DFT results

compound & space group & method & computed band-gap energy [eV] \\
\hline
BaF$_{6}$Te & C2 & DD-r2SCANH & 8.17 \\